Calculated properties

LaMnCuGe2 (P4/nmm, #129) by r2SCAN => net moment 0.00 μB/atom
KAl(SO4)2 (R-3, #148) by r²SCAN, of the electrons alone, at long wavelengths => refractive index 1.542, birefringence 0.011; vs measured: KAl(SO4)2 (P321): refractive index 1.545 (at 589 nm, only one index listed)
Li2BeSbH (R3m, #160) by HSE06 => volume 15.2 Å³/atom
Ag2PbSiS4 (Ama2, #40) by r2SCAN => density 5.45 g/cm³, energy above competing phases 0 meV/atom, cohesive energy 3.66 eV/atom